Simulation summary

Within RPBE, famatinite-type Cu$_{3}$AsSe$_{4}$(102) (remark: on (102), next to As and Se) is found to have a DFT-RPBE O$_{2}$ dissociation barrier starting from the gas-phase molecule of 1.07 eV and a dissociative chemisorption energy of O$_{2}$ with fragments on neighbouring sites at the RPBE level of -1.21 eV. Ca$_{2}$Pt$_{7}$GaP$_{3}$(116) (No. 119) was studied in RPBE (remark: on (116), with the saddle 0.78 eV below the gas), where its DFT-RPBE O$_{2}$ dissociation barrier starting from the gas-phase molecule equals 0.00 eV. MnP-type palladium monosilicide(011) (No. 62) was studied in RPBE (remark: on (011), with the saddle 1.75 eV below the gas), where its DFT-RPBE O$_{2}$ dissociation barrier starting from the gas-phase molecule equals 0.00 eV. Within RPBE, L11 NiCu(01$\bar{1}$2) (remark: on (01−12), nearest to Ni) is found to have a DFT-RPBE O$_{2}$ dissociation barrier starting from the gas-phase molecule of 0.03 eV. Within RPBE, Pd$_{3}$Ag$_{4}$(0001) (No. 166) (remark: on (0001), next to Ag) is found to have a DFT-RPBE O$_{2}$ dissociation barrier starting from the gas-phase molecule of 1.78 eV, a RPBE energy of the O$_{2}$ dissociation transition state relative to the gas-phase molecule and clean surface of 1.78 eV and a dissociative chemisorption energy of O$_{2}$ with fragments on neighbouring sites at the RPBE level of 1.74 eV. Within RPBE, BaPd$_{2}$Zn$_{2}$(111) (No. 70) (remark: on (111), with the saddle 2.08 eV below the gas) is found to have a DFT-RPBE O$_{2}$ dissociation barrier starting from the gas-phase molecule of 0.00 eV. Within RPBE, Ca$_{2}$Pt$_{7}$HgP$_{3}$(001) (No. 119) (remark: on the PtHg side of (001), next to Hg and Pt) is found to have a DFT-RPBE O$_{2}$ dissociation barrier starting from the gas-phase molecule of 0.68 eV, a dissociative chemisorption energy of O$_{2}$ with fragments on neighbouring sites at the RPBE level of -0.01 eV and a RPBE energy of the O$_{2}$ dissociation transition state relative to the gas-phase molecule and clean surface of 0.68 eV. The (123) surface of Pd6Ag5Sb (Immm) was studied in RPBE (remark: on (123), next to Ag and Pd), where its DFT-RPBE O$_{2}$ dissociation barrier starting from the gas-phase molecule equals 0.76 eV, its dissociative chemisorption energy of O$_{2}$ with fragments on neighbouring sites at the RPBE level equals -0.28 eV and its RPBE energy of the O$_{2}$ dissociation transition state relative to the gas-phase molecule and clean surface equals 0.764 eV. The (010) surface of NdAg6Zn6 (Immm) was studied in RPBE (remark: on the NdAg2Zn2 side of (010), with the saddle 2.27 eV below the gas), where its DFT-RPBE O$_{2}$ dissociation barrier starting from the gas-phase molecule equals 0.00 eV. Within RPBE, the (131) surface of MnPd2 (Cmmm) (remark: on (131), nearest to Mn) is found to have a DFT-RPBE O$_{2}$ dissociation barrier starting from the gas-phase molecule of 0.06 eV. Within RPBE, LaPd$_{3}$Sb$_{2}$(11$\bar{3}$) (No. 12) (remark: on (11−3)) is found to have a DFT-RPBE O$_{2}$ dissociation barrier starting from the gas-phase molecule of 0.00 eV. Within RPBE, CuTl$_{2}$As(0001) (No. 160) (remark: on the second side of (0001), next to As and Tl) is found to have a DFT-RPBE O$_{2}$ dissociation barrier starting from the gas-phase molecule of 0.18 eV and a RPBE energy of the O$_{2}$ dissociation transition state relative to the gas-phase molecule and clean surface of 0.18 eV.